According to r²SCAN+D3, LiBiO2 (Ibam) has a density ρ of 7.36 g cm⁻³ and an energy relative to competing phases of -15 meV atom⁻¹.

According to PBE, MgS (P4_2/mnm) has a density ρ of 1.94 g cm⁻³, an energy relative to competing phases of 29 meV atom⁻¹ and an atomization energy per atom of 3.69 eV/atom. In experiments on MgS (Fm-3m), the density is 2.68 g/cm³ (pycnometry) and the cohesive energy is 739 kJ/mol (heats of formation).